Calculated properties

amorphous SiO2 with 4.1 OH per nm², reaction O-H* + O-Ta(OEt)4* → (O)2Ta(OEt)3* + EtOH (later ligand exchange; following O-H* + Ta(OEt)5 → O-Ta(OEt)4* + EtOH; the grafted Ta is bonded to one O and one OH of the surface), 1.45 nm² cell by r²SCAN+rVV10 (remark: one patch of a glass that a learned potential made) → H-O distance at the transition state (a bond that the reaction forms) 1.28 Å, O-H distance at the transition state (a bond that the reaction breaks) 1.15 Å, Ta-O distance at the transition state (a bond that the reaction breaks) 2.17 Å, lower bound on the transition state's imaginary frequency 604 cm-1